Simulation summary

orthorhombic ordered Hg0.8Zn0.2Se0.8Te0.2 in Imm2, #44 was studied in DFT (r2SCAN), where its volume per atom equals 29.4 Å³/atom. Within MACE-MPA-0 (machine-learned potential), Sc2TiSbO6 in R3 is found to have a lowest zone-centre optic mode frequency (negative when imaginary) of 94.23 cm^-1. tetragonal Co4Pt4Ni intermetallic in I4/mmm, #139 was studied in DFT (PBEsol), where its lattice parameter along the a axis equals 7.923 Å, its c lattice constant equals 3.638 Å, its mass per unit volume equals 15.63 g cm⁻³ and its mean nearest-neighbour distance equals 2.521 Å. tetragonal gold tin antimonide (Au2SnSb) in P4/mmm, #123 (uniaxial strain ∥ [110]: +0.8%) was studied in DFT (LDA), where its density of states within about 0.2 eV of the Fermi energy equals 0.449 states/eV per atom and its average Fermi velocity equals 11.25 10⁵ m/s. monoclinic Cs2H2Te in C2/c, #15 (+2% biaxial strain parallel to (010)) was studied in hybrid DFT (HSE06), where its me* equals 0.61 m_0. Within PET-OMat-S (machine-learned potential), rhombohedral HgCsN3O6 in R3, #146 (-3% biaxial strain parallel to (0001)) is found to have a volume per atom of 16.3 Å³/atom. monoclinic Fe5Co2Ni5 intermetallic in C2/m, #12 was studied in optPBE-vdW, where its net spin moment equals 1.58 μB/atom. Within DFT (r2SCAN), trigonal Fe7Al2 intermetallic in P-3m1, #164 is found to have a density of states within about 0.2 eV of the Fermi energy of 0.511 states/eV per atom, a spin polarisation in the vicinity of the Fermi level of -30.95 % and a largest on-site spin moment of 2.548 μB.